DFT results

rhombohedral LaYGa2O6 [R32, No. 155] | PBE0@PBE | calculated direct band gap 6.319 eV